Calculated properties

BeN6O14 (Fdd2) / r2SCAN+rVV10 / theoretical band-gap energy 1.76 eV
SrMgSn₂ (P4/mmm) / r2SCAN / theoretical band-gap energy 0.00 eV
ordered BaMg₂Sn₀.₅Ge₁.₅ (P-4m2) / r2SCAN / theoretical band-gap energy 0.00 eV
triiron aluminide (P2/m) / r2SCAN / theoretical band-gap energy 0.00 eV [observed: Fe3Al (Fm-3m): band gap = 0 eV (metallic, no gap)]